First-principles data

SrNiIn4 [Cmcm]
functional: phonons alone in r2SCAN, at 300 K
electronic mean free path ℓ at room temperature calculated with r²SCAN: 10.4 nm